Compound, Space group, Method, Result
trigonal WVSeTe₃, #156, r²SCAN+rVV10, magnetic moment 0.16 μB/atom
Ta2N2PCl, Pc, PET-OMAD-S (machine-learned potential), formation energy -0.86 eV/atom